Simulation summary

α-cristobalite SiO2(101) with 4.9 single silanols per nm², gain peak (mostly the O-H stretch of hydrogen-bonded OH bonded to Si) in the infrared difference spectrum (after less before, reacting groups only, field normal to the surface, 20 cm-1 line width) of the step O-Hf(C5H5)(OH)2* + H2O → O-Hf(OH)3* + CpH (earlier: HfCp(NMe2)3 binds at O-H and loses NMe2 as HNMe2, then H2O replaces the grafted group's NMe2 with OH, releasing HNMe2 (twice)), 1.6 nm² cell by r2SCAN+rVV10 (remark: such values missed their lab check in r2SCAN+rVV10; the product may have lower forms) -> vibrational frequency in the harmonic approximation 3142 cm^-1
Al3Ni2 (P-3m1), beryllium at the nickel position, Δμi ≤ 0 and vacancy E_f ≥ 0 as the only bounds on the rich limits, no limits from other compounds by RPBE on r2SCAN geometries (remark: not checked against measurements) -> dissolution energy of Be from bulk Be (Ni-rich) 1.32 eV, dissolution energy of Be from bulk Be (Al-rich) -0.16 eV
otherwise clean GaAs(001)-c(4×4)β, reaction C(CH3)3* → H* + CH2C(CH3)2(g) (β-hydride elimination; the group's β H atom goes to a surface As atom that is two bonds from its site) at the two atoms of one dimer (As-C(CH3)3 and bare As), dimer located midway along its block, lateral cell area 1.28 nm² by HSE06-D3(BJ)//r2SCAN+rVV10 (remark: not checked against measurements; other bonds change too) -> ΔE to the non-interacting products (reaction energy) 1.30 eV, energy change of reaction up to the adsorbed products 0.84 eV, desorption energy of the gas-phase product 0.46 eV
amorphous ternary oxide containing indium and gallium in a mole ratio of 1 to 1, O atom (bonded to 2 In and 2 Ga at 1.84 to 2.53 Å), no defects, quench #7 by DFT (r2SCAN) (remark: such values missed their lab check; a learned potential made the glass) -> ¹⁷O quadrupolar coupling constant C_Q -3.67 MHz, electric field gradient asymmetry parameter 0.68
interfacial Ni at coincident Ru(0001)/TaN(0001) (WC type, Ta-terminated), one solute per 1.01 nm² of interface, lattice-matched at 16:13 surface cells with a 13.9° twist, mismatch strain of 2.2% and 2.2% taken up by TaN by RPBE (remark: the same calculation in r2SCAN missed its lab check; an idealized interface, with no sites tried inside the TaN; the conductor would break within itself first) -> solute-induced change in the work of separation per solute atom in the Rice-Wang model, solute on the Ru side after fracture (negative = embrittling) 0.22 eV
HCOOH* to HCO* + OH* conversion on a cymene-precovered Ru(0001) surface (0.6 cymene per nm²), 1.59 nm² cell, cymene: p-cymene by RPBE//rev-vdW-DF2 (remark: any barrier to entering the layer is left out) -> energy of the activated complex relative to the reactant in the gas phase 0.52 eV
cleavage of the Si–N bond by aqueous F⁻ in the SiF3-NHCH3 cluster model of SiCN, 1 M etchant, 3 more waters treated explicitly, associative channel by PBE0-D3(BJ)/SMD//B3LYP-D4 (remark: this method missed its lab check; in ωB97M-V/SMD it lies below a neighboring minimum, so is no barrier from that side) -> Gibbs free energy of TS2 (Si–O bond formation) relative to the separated reactants at 25 °C 21.9 kJ mol⁻¹, Gibbs free energy change at 25 °C from the separated reactants to the third transition state (3 H transfers) 12.4 kJ mol⁻¹
added sulfur atom in amorphous MoN, one periodic cell, bottleneck saddle of the easiest infinite path, local environment N (1.64 Å), Mo (2.30, 2.42, 2.44, 2.71, 2.72 Å), ZPE-uncorrected by DFT (r2SCAN) (remark: not checked against measurements; a most stable site has a host atom moved to another place, and a lower one may have been missed; an unconverged hop may be higher; for H in metallic glasses such barriers are mostly above the measured ones; a learned potential made the glass) -> Ea for diffusion 3.99 eV
m-zirconium dioxide, nitrogen–lanthanum complex (N_O–La_Zr), net charge -1, electron spin 1/2, host O site with 4 bonds to Zr averaging 2.21 Å, symmetry close to C1 by PBEsol on HSE06 geometries (remark: this charge is never the stable one) -> total spin-up minus spin-down population of the La atoms 0.05 electrons, total spin-up minus spin-down population of the N atoms 0.71 electrons, total spin-up minus spin-down population of the O atoms 0.24 electrons, total spin-up minus spin-down population of the Zr atoms 0.00 electrons
gaseous MnCp(CO)(NH3), name: ammine(carbonyl)(cyclopentadienyl)manganese by ωB97M-V//ωB97X-D3(BJ) (remark: not checked against measurements; a ground state's spin is unsure; spin-contaminated) -> AEA (anion consists of loosely bound fragments) 0.25 eV
tin atom replacing rhodium at the Σ3 [1-10](112) symmetric tilt grain boundary in RhAl of CsCl type, one solute per 0.87 nm² of boundary area by DFT-PBEsol (remark: not checked against measurements) -> energy change on moving the solute from a substitutional site in bulk RhAl to the most stable segregation site -1.67 eV
m-Hf0.5Zr0.5O2 (-111) slab in vacuum (P21/c, 6 cation layers), Hf and Zr in alternate planes, bare, 2 Nd on Hf sites and 1 O vacancy per 44 Å² cell, dopants in the outermost cation layer by one-shot HSE06 on r2SCAN+rVV10 orbitals and geometries (remark: not checked against measurements; the k-mesh can miss a band edge; 4f levels left out) -> IP (surface near the dopants) 6.21 eV, ionization potential on the side away from the dopants 7.59 eV, electron affinity of the surface near the dopants 1.38 eV, electron affinity χ on the far side of the film 2.76 eV, calculated bandgap energy (counting any surface states) 4.83 eV
aqueous conversion of [Sn(HPO4)(OH)(H2O)]⁻ (distorted trigonal pyramidal, singlet, ligand bound by 1 phosphoryl O, protonated at phosphoryl O) to [Sn(HPO4)(OH)]⁻ (trigonal pyramidal, singlet, ligand bound by 2 phosphoryl O, protonated at phosphoryl O), balanced by liquid water; ligand, in any protonation state: phosphate by ωB97M-V/SMD//B3LYP-D4 with no outer waters (remark: not checked against measurements) -> change in standard Gibbs free energy at 25 °C 3.8 kJ mol⁻¹
a-In–Ga–Zn–O with cation ratio In:Ga:Zn = 1:4:1, Ga atom (bonded to 4 O; 3.95 Å from the defect) at an O vacancy (charge +2; the missing O was bonded to 2 Ga and 1 Zn; nearest metals Ga at 2.3 Å, Zn at 2.4 Å, Ga at 2.6 Å, Ga at 3.5 Å and Ga at 3.6 Å) by DFT (r2SCAN) (remark: not checked against measurements; a learned potential made the glass; without the cell's charged background, about 0.2 eV higher per unit of positive charge; with the core hole its sign may differ) -> initial-state Ga 1s core-level binding energy shift relative to the Ga average in the defect-free film -0.14 eV, initial-state Ga 1s core-level binding energy shift relative to the same atom in the defect-free structure -0.03 eV
bare InP(110) surface, O atom (in CH3O; bonded to C, and to In of the surface) of the adsorbed product of the step MeOH → OMe* + H* (MeOH dissociates at a bond to H), adsorbed at a surface density of 0.68 × 10¹⁴ per cm² by r2SCAN ΔSCF on r2SCAN+rVV10 geometries (remark: not checked against measurements; the product may have lower forms) -> O 1s CLS (ref. O bonded to H and C in MeOH gas) -4.56 eV, initial-state part of the O 1s shift (relative to O bonded to H and C in gaseous MeOH) -1.15 eV, final-state (screening) part of the O 1s shift (relative to O bonded to H and C in gaseous MeOH) -3.41 eV
In2O3 (cubic, Ia-3) with a substitutional Te content of 9.5×10²⁰/cm³ (3.12% of In lattice sites), neutral dopant in a periodic supercell, site coordinated by 6 O, undoped r2SCAN lattice parameters, site symmetry 3, without SOC by HSE06 on r2SCAN geometries (remark: not checked against measurements; another form is close in energy, and other methods may prefer it) -> shift of the valence band maximum on doping, referenced to the host atomic cores -0.045 eV, retained spectral weight at the valence band maximum (VBM) 92 %, Te character of the VBM 0.2 %, shift of the conduction band minimum on doping, referenced to the host atomic cores 0.239 eV, conduction-band-edge spectral weight after doping 74 %, Te share of the CB edge 6.9 %
an N vacancy near the interface of Al2SiO5 on GaN(0001), 3.5 Å into the GaN from interface 2, the N face, (000-1), of GaN against Al2SiO5, at a site bonded to 4 Ga by hybrid DFT (HSE06) (remark: one site in one model; one charge is only metastable; this method missed its lab check; includes rebonding) -> ΔQ between the relaxed geometries of charge states +1 and -1 14.1 amu^½ Å
IGZO (P2/m), tungsten–magnesium complex (W_In–Mg_Zn), row-type Ga/Zn arrangement, defect charge +2, spin state 1/2, In position with CN = 6 (O ligands, mean distance 2.19 Å), roughly C1-symmetric by DD-PBE0 on HSE06 geometries (remark: sensitive to the k-mesh) -> total spin-up minus spin-down population of the Ga atoms 0.01 electrons, total spin-up minus spin-down population of the In atoms 0.03 electrons, total spin-up minus spin-down population of the Mg atoms 0.00 electrons, total spin-up minus spin-down population of the O atoms 0.19 electrons, total spin-up minus spin-down population of the W atoms 0.76 electrons, total spin-up minus spin-down population of the Zn atoms 0.00 electrons
diniobium nitride (P-31m), cadmium diffusing by the vacancy mechanism, on the Nb sublattice, in a pair with one Nb vacancy by DFT (r2SCAN) (remark: not checked against measurements) -> solute–vacancy binding energy (positive = attractive) 0.34 eV
the gas-phase oxidative addition Pt(CH3)2(CO) + CH4 → PtH(CH3)3(CO) by r2SCAN-D4//ωB97X-D3(BJ) (remark: the same calculation in ωB97M-V missed its lab check on transition metals' reaction enthalpies; a species has a lower, rearranged form) -> enthalpy of reaction at 298 K 118.2 kJ mol⁻¹
Gd replacing Al at the 180° (10-10) DW in wurtzite-phase AlN, IDB* boundary (zigzag), defect carrying charge 0, sheet density of one defect per 185 Å², wall translated with a flat profile by LDA on r2SCAN+rVV10 geometries (remark: not checked against measurements) -> migration barrier for the domain-wall step through the defect, easier direction 5.708 eV, ΔE‡ of the domain-wall step through the defect, harder direction 5.861 eV, overall energy barrier for the domain wall to pass the defect, easier direction 5.846 eV, ΔE_barrier for the DW to pass the defect, overall, harder direction 5.861 eV, total barrier to moving the same area of domain wall with no defect present 5.791 eV
a-In–Ga–Zn–O with cation ratio In:Ga:Zn = 2:1:3, O atom (bonded to 3 In; 3.41 Å from the defect) at an O vacancy holding one H (charge -1; as H on metal; the missing O was bonded to 2 In and 2 Zn; nearest metals Zn at 1.8 Å, Zn at 1.9 Å, In at 2.4 Å, In at 3.1 Å and Zn at 3.5 Å) by LAK on r2SCAN geometries (remark: such values missed their lab check; a learned potential made the glass; the structure isn't a minimum in HSE06; it may ionize in a larger cell; metals trap two of the electrons, and in HSE06 such forms are almost never as stable as charge +1) -> ¹⁷O quadrupolar coupling constant C_Q 4.13 MHz
gas-phase dissociation GaMe3(NHMe2) → GaMe3 + HNMe2 by CCSD(T)//ωB97X-D3(BJ) (remark: not checked against measurements) -> bond dissociation energy D_0 0.94 eV
α-aluminum oxide (R-3c), vacancy–zinc complex (Va_O–Zn_Al), charge +2, spin 1/2, about C1 symmetry, nucleus: O with 4 Al at 1.86 to 1.98 Å, 2.69 Å from the atom with the most spin, mean of 2 alike by r2SCAN on HSE06 geometries (remark: in a test radical the isotropic part was over 25% off the all-electron value) -> isotropic hyperfine interaction with the oxygen-17 nucleus -4.60 MHz, axial component of the ¹⁷O hyperfine tensor, (A∥ − A_iso)/2 -5.28 MHz